Simulation summary

- Ca2IrInN in P4/mmm: r2SCAN ε2 at 0.5 eV excluding the intraband (Drude) term 20, ε2 at 0.75 eV excluding the intraband (Drude) term 12, ε2 at 1 eV excluding the intraband (Drude) term 18, ε2 at 1.25 eV excluding the intraband (Drude) term 21, ε2 at 1.5 eV excluding the intraband (Drude) term 20, ε2 at 2 eV excluding the intraband (Drude) term 13
- Sr2Cu4ZnSi3 in P-4m2: r2SCAN real part of the dielectric function at 633 nm -6.7, imaginary part of the dielectric function at 633 nm 12
- MgSb2O6 in P42/mnm: r2SCAN B/G 1.75, longitudinal elastic wave velocity (vl) 7.43 km/s, shear wave velocity 4.23 km/s, Debye velocity 4.71 km/s, θ_Debye 626 K, κL,min 1.8 W/(m K)
- InTi4Te8 in R3m: r2SCAN+rVV10 effective mass of electrons 1.00 m₀
- TiNbFe2 in P4/mmm: r2SCAN real part of the dielectric function at 633 nm 2.2, imaginary part of the dielectric function at 633 nm 21
- LaNbSn in P4/nmm: r2SCAN dNN(Nb–Sn) 2.92 Å, dNN(La–Sn) 3.22 Å
- Ba4MnTaO8 in Cmmm: r2SCAN+U magnitude of ms(Mn) with SOC 3.39 Bohr magnetons
- AgZnSn in I4/mmm: r2SCAN EFG Vzz (Sn) 4.37 ×10²¹ V/m², electric field gradient asymmetry η at the tin nucleus 0.00
- Ba2PdHfO6 in Fm-3m: r2SCAN formation energy from the elements -2.6 eV atom⁻¹
- EuAcS2 in P4/mmm: r2SCAN+rVV10 S 3p orbital occupancy per atom 4.5, EF-referenced center of mass of the occupied S 3p partial DOS -4.62 eV
- Sn6GeF16 in C2/c: r2SCAN+rVV10 shifted to the HSE06 gap refractive index in the long-wavelength limit 1.77, high-frequency dielectric constant ε∞ 3.15, index of refraction n for 589 nm light 1.82, long-wavelength birefringence 0.047, Δn at 589 nm 0.056, constringence 26
- NbNi2Pt8 in C2/m: r2SCAN magnitude of the Ni quadrupole coupling constant 16.0 MHz, highest ν_NQR(Ni) 8.36 MHz
- La6GeAs2S3 in C2/m: r2SCAN+rVV10 Fermi-level DOS projected onto La 5d orbitals (per eV per La atom) 0.47, Fermi-level DOS projected onto La 4f orbitals (per eV per La atom) 0.076, Fermi-level DOS projected onto Ge 4s orbitals (per eV per Ge atom) 0.001, Fermi-level DOS projected onto Ge 4p orbitals (per eV per Ge atom) 0.16, Fermi-level DOS projected onto As 4s orbitals (per eV per As atom) 0.001, Fermi-level DOS projected onto As 4p orbitals (per eV per As atom) 0.070
- ScNiRhAu in Pmmm: r2SCAN EFG Vzz (Sc) 0.81 ×10²¹ V/m², electric field gradient asymmetry η at the scandium nucleus 0.78, magnitude of the Sc quadrupole coupling constant 4.31 MHz, highest ν_NQR(Sc) 0.864 MHz, EFG Vzz (Ni) -1.81 ×10²¹ V/m², electric field gradient asymmetry η at the nickel nucleus 0.39
- Hf4ZrN4 in I4/m: r2SCAN bulk modulus B 238 GPa
- Ag2Ga3Sn in Cmcm: r2SCAN formation energy from the elements 0.1 eV atom⁻¹